First-principles data

ferrite (iron); DFT (PBEsol); average current spin polarisation with electron–phonon scattering alone: 21 %; largest phonon-limited transport spin polarisation along any direction: 21 %; magnitude of the average transport spin polarization (electron–phonon scattering only): 21 %; electron-phonon resistivity at room temperature along the direction of highest conductivity: 5.92 μΩ·cm
molybdenum manganese boride (MoMn2B4) in Immm; DFT (PBEsol); average current spin polarisation with electron–phonon scattering alone: 33 %; largest phonon-limited transport spin polarisation along any direction: 46 %; magnitude of the average transport spin polarization (electron–phonon scattering only): 33 %; electron-phonon resistivity at room temperature along the direction of highest conductivity: 11.41 μΩ·cm
manganese bismuth antimonide (Mn2BiSb) in P-6m2; DFT (PBEsol); average current spin polarisation with electron–phonon scattering alone: 47 %; largest phonon-limited transport spin polarisation along any direction: 82 %; magnitude of the average transport spin polarization (electron–phonon scattering only): 47 %; electron-phonon resistivity at room temperature along the direction of highest conductivity: 16.02 μΩ·cm